DFT results

At the transition-state theory on r²SCAN+rVV10 level, the reaction C2H5S* + H2O → EtSH + OH* at a full inhibitor layer of ethanethiol (bound by EtSH + OH* → C2H5S* + H2O; 3.3 per nm²) on amorphous HfO2 with 6.7 OH/nm² (1.19 nm² cell, gas at 10 Pa) (remark: this method missed its lab check on layers' densities and losses; one patch of a glass that a learned potential made; the reference surface relaxed to a lower form; the saddle may be that of another motion) shows a log10 of the net rate per site in s⁻¹, ignoring competing reactions (150 °C) of 0.4, a log10 of the net rate per site in s⁻¹, ignoring competing reactions (250 °C) of 0.3, a log10 of the net rate per site in s⁻¹, ignoring competing reactions (350 °C) of 0.3 and a log10 of the net rate per site in s⁻¹, ignoring competing reactions (450 °C) of 0.3.

According to transition-state theory on ωB97M-V//r²SCAN+rVV10, the reaction O-[C3H9Si]* + Al(iBu)3 → O-Al(iBu)2* + [C3H9Si]iBu (Al(iBu)3 = triisobutylaluminium) at a full inhibitor layer of (dimethylamino)trimethylsilane (bound by SiMe3(NMe2) + H* → SiC3H9* + C2H7N; 2.8 per nm²), less one molecule per cell, on amorphous SiO2 with 4.1 OH/nm² (1.45 nm² cell, gas at 10 Pa) (remark: not checked against measurements; includes a rearrangement of the surface; one patch of a glass that a learned potential made; the slab has a lower form; with estimated vibrations) has a log10 of the net rate per site in s⁻¹, ignoring competing reactions (150 °C) of -19.7, a log10 of the net rate per site in s⁻¹, ignoring competing reactions (250 °C) of -16.6 and a log10 of the net rate per site in s⁻¹, ignoring competing reactions (350 °C) of -14.6.